Hf1 La4 (R-3m), under 2 GPa by BLYP -> calculated energy band gap 0.00 eV
Al1 Ca1 Ir2 Y1 (C2) by HSE12s -> calculated energy band gap 0.00 eV
Ge1 Si1 (P-6m2), under 6 GPa by GFN1-xTB (tight binding) (remark: doubtful: the gap is so narrow that the bands may be crossed or inverted) -> calculated energy band gap 0.11 eV [experiment: Si0.5Ge0.5 (alloy, amorphous): optical gap 1.45 eV (film, hydrogenated a-Si,Ge:H, about 50 at.% Ge, glow discharge, Tauc plot)]
Ga1 In4 Sc6 Sn1 (I4/mmm) by HSE -> calculated energy band gap 0.00 eV
NaAlSe2O8 (C2/m) by HSE -> calculated energy band gap 5.31 eV
Al3 Ba1 Pd2 (P6/mmm), constrained to the BaCu2Al3 lattice by SCAN -> calculated energy band gap 0.00 eV
eta-AuSn4 (Ccce), +1.6% biaxial strain in the (010) plane, other dimensions held by HSE -> calculated energy band gap 0.00 eV
BaZnO2 (P3121), -1.2% uniaxial strain along [0001] by DD-r2SCANH -> calculated energy band gap 5.06 eV